First-principles data

* ordered W0.6Mo0.4SSe in Cm, no. 8: MACE-MPA-0+D3(BJ) (machine-learned potential) lowest optical phonon at the zone centre (negative if imaginary) 51.88 cm⁻¹